Task: estimate the r²SCAN+rVV10 result for a surface O atom (bonded to 2 Hf, and to Hf of the adsorbate; 0.6 Å below the adsorbate-free surface's top heavy atom) beside the adsorbed product of the step (O)2Hf(NMe2)2* + H2O → (O)2Hf(NMe2)(OH)* + HNMe2 (earlier: Hf(NMe2)4 binds at O-H and loses NMe2 as HNMe2, then the grafted group loses NMe2 as HNMe2 to another O-H) on hydroxylated monoclinic HfO2(-111) surface (2.3 terminal OH/nm², 2.3 bridging OH/nm²) (adsorption density 0.76 nm⁻²) (remark: the product may have lower forms).
Answer: shortest bond length O-Hf 2.09 Å, longest bond length O-Hf 2.23 Å and bond length O-Hf (to the adsorbate) 1.98 Å